Computed values

Calculations on ordered Ba0.5Sr0.5Cl2 (P4/mmm) with PBEsol yield a static dielectric constant ε0 of 8.

With PBEsol, we obtain for Fr2NaLiTe2 (P-4m2) a static dielectric constant ε0 of 10.

Calculations on rhombohedral KNbO3 (R3m) (+2% biaxial strain in the (10-10) plane) with PBEsol yield a static dielectric constant ε0 of 55. Experiment gives unstrained KNbO3 (Amm2) a static permittivity of 1000 (component associated with r42).

Calculations on Al2ZnSnN4 (Pm) with PBEsol (remark: doubtful) yield a static dielectric constant ε0 of 11.

With PBEsol, we obtain for Al4As3Sb (I-42m) (remark: doubtful) a static dielectric constant ε0 of 12.

With PBEsol, we obtain for magnesium monosulfide (MgS) (P6_3mc) (started as P63mc) a static dielectric constant ε0 of 7. In experiments on MgS (rock salt, Fm-3m), the static permittivity is 11.

With r2SCAN, we obtain for caesium uranate (Cs2UO4) (I4/mmm) a static dielectric constant ε0 of 12.

Calculations on barium tetragermanate (BaGe4O9) (P321) with r2SCAN yield a static dielectric constant ε0 of 11.